With DFT-r2SCAN, we obtain for V_O near the SiO2/4H-SiC(1-100) interface (interface 2, depth 3.2 Å into a-SiO2, 2 silicon neighbors) (remark: one site in one model; shallow levels aren't counted) a charge state stable throughout the bandgap of 4H-SiC of 0.00 e.